DFT results

Co3Be2B (Cmmm) by r2SCAN, from the elastic constants => longitudinal sound speed of a polycrystal 8.07 km/s, shear sound speed of a polycrystal 4.70 km/s, Debye temperature from the elastic constants 775 K
CuAu-ordered InAlAs2 (P-4m2) by r2SCAN, from the elastic constants => longitudinal sound speed of a polycrystal 4.90 km/s, shear sound speed of a polycrystal 2.75 km/s, Debye temperature from the elastic constants 307 K
AgMnP$_2$O$_8$ (P2$_1$/c) by r2SCAN+U, from the elastic constants => longitudinal sound speed of a polycrystal 5.89 km/s, shear sound speed of a polycrystal 3.34 km/s, Debye temperature from the elastic constants 471 K
baddeleyite-type lutetium oxyfluoride by r2SCAN, from the elastic constants => longitudinal sound speed of a polycrystal 5.08 km/s, shear sound speed of a polycrystal 2.67 km/s, Debye temperature from the elastic constants 373 K
CuPdSbS3 (P212121) by r2SCAN, from the elastic constants => longitudinal sound speed of a polycrystal 4.02 km/s, shear sound speed of a polycrystal 2.11 km/s, Debye temperature from the elastic constants 256 K
wolframite-type manganese molybdate by r2SCAN+U, from the elastic constants => longitudinal sound speed of a polycrystal 5.92 km/s, shear sound speed of a polycrystal 2.77 km/s, Debye temperature from the elastic constants 404 K
Cu$_3$Ba$_2$O$_5$ (Cmmm) by r2SCAN+U, from the elastic constants => longitudinal sound speed of a polycrystal 5.32 km/s, shear sound speed of a polycrystal 2.87 km/s, Debye temperature from the elastic constants 376 K
3R-silver gallium oxide by r2SCAN, from the elastic constants => longitudinal sound speed of a polycrystal 5.57 km/s, shear sound speed of a polycrystal 2.60 km/s, Debye temperature from the elastic constants 349 K
InTiZrN (P$\bar{3}$m1) by r2SCAN, from the elastic constants => longitudinal sound speed of a polycrystal 6.21 km/s, shear sound speed of a polycrystal 3.67 km/s, Debye temperature from the elastic constants 481 K
Mg$_2$SeS (P$\bar{4}$m2) by r2SCAN+rVV10, from the elastic constants => longitudinal sound speed of a polycrystal 5.43 km/s, shear sound speed of a polycrystal 2.62 km/s, Debye temperature from the elastic constants 298 K
sodium dimolybdate (Na$_2$Mo$_2$O$_7$) (Cmce) by r2SCAN, from the elastic constants => longitudinal sound speed of a polycrystal 4.82 km/s, shear sound speed of a polycrystal 2.68 km/s, Debye temperature from the elastic constants 357 K
stannite GaZn$_2$CuSe$_4$ (I$\bar{4}$2m) by r2SCAN, from the elastic constants => longitudinal sound speed of a polycrystal 4.49 km/s, shear sound speed of a polycrystal 2.40 km/s, Debye temperature from the elastic constants 280 K